With r2SCAN meta-GGA, we obtain for a sheet of MnSn2O2Cl2 in C2/m (2 layers) (remark: not the ground state) a theoretical band gap E$_g$ of 1.88 eV.
Calculations on the PbS$_2$SeSn$_2$ (100) surface in Cmc2$_1$ (slab thickness = 11.3 Å) with r2SCAN meta-GGA yield a theoretical band gap E$_g$ of 1.04 eV.
Calculations on the (100) surface of LaNiGe3 in I4mm (4.4 Å film) with HISS yield a theoretical band gap E$_g$ of 0.00 eV.
Calculations on the (010) surface of FeAsTe in P21/c (12.1 Å film) with DFT-LDA (remark: doubtful: the gap is so narrow that the bands may be crossed or inverted) yield a theoretical band gap E$_g$ of 0.14 eV.
Calculations on Co$_8$Fe in C2/m with HSE06 hybrid DFT yield a theoretical band gap E$_g$ of 0.00 eV.
Calculations on melilite-type Be$_2$O$_7$SiY$_2$ with HISS yield a theoretical band gap E$_g$ of 7.94 eV.
Calculations on the Bi$_2$Se$_3$ (0001) surface in R-3c (slab thickness = 9.7 Å) with HSE06 hybrid DFT yield a theoretical band gap E$_g$ of 1.35 eV. In the lab, bulk Bi2Se3 (phase not stated) shows a band gap of 0.3 eV (bulk, approximate).
Calculations on CaInZn in P-62m with HSE06 hybrid DFT yield a theoretical band gap E$_g$ of 0.00 eV.
With r2SCAN+rVV10, we obtain for a sheet of GaNi$_3$Te$_2$ in P6$_3$/mmc (layer number N = 1) a theoretical band gap E$_g$ of 0.00 eV.
Calculations on Al$_2$Br$_2$I$_4$Sn in P1 with evGW0@r2SCAN yield a theoretical band gap E$_g$ of 3.96 eV.
With DD-PBE0, we obtain for Ca2AgGaSe4 in I-42m a theoretical band gap E$_g$ of 2.62 eV.
With HSE06 hybrid DFT, we obtain for the AsCs$_2$Tl (010) surface in Amm2 (slab thickness = 11.2 Å) a theoretical band gap E$_g$ of 0.56 eV.
Calculations on BiLa$_2$SbSc$_2$ in I4mm with r2SCAN+D3(BJ) yield a theoretical band gap E$_g$ of 0.00 eV.
With HSEsol, we obtain for a (11-20) film of ordered Mg$_{0.25}$Cd$_{0.5}$Hg$_{0.25}$Te (about 9 Å thick, with sulfur in place of the outermost tellurium) a theoretical band gap E$_g$ of 1.67 eV.
With r2SCAN meta-GGA, we obtain for the (10-10) surface of CaAuAl in P-62m (18.5 Å film) a theoretical band gap E$_g$ of 0.00 eV.
Calculations on a sheet of Bi$_2$Pb$_2$S$_5$ in P-3m1 (layer number N = 1) with HSE06 hybrid DFT yield a theoretical band gap E$_g$ of 1.40 eV.